First-principles data

Q: What does WC give for NaLiSeO4 (space group F-43m)?
A: The mean electron mass is 0.65 m_e.

Task: estimate the TASK result for tetragonal MgIn2GeN4 (space group I-42m).
Answer: mean electron mass 0.18 m_e